1. α-cristobalite SiO<sub>2</sub>(101) surface with 2.4 OSi(CH3)3 and 2.4 OH groups per nm², O atom (in C5H2F6O2; bonded to H and C; donating an H bond to O) of reacted hexafluoroacetylacetone (enol) (turned into C6H5F6O2 (with CH3 from the slab, on Si)), θ = 0.61 nm⁻²: PBEsol ΔSCF on r2SCAN+rVV10 geometries (remark: its lab check passed, but had no case like this; one of several forms of this termination; other products may be lower) O 1s binding energy (referenced to the vacuum level of the adsorbate-free surface, calibrated to one measured line) 538.22 eV, binding energy offset of the oxygen 1s photoemission peak from the substrate's own peak 1.00 eV